## TeSe3O in P1, -1% biaxial strain in the (010) plane
r2SCAN50 results
calculated smallest direct gap: 4.654 eV

## YGa3N4 in Pmm2
HSE06 hybrid DFT results
calculated smallest direct gap: 2.865 eV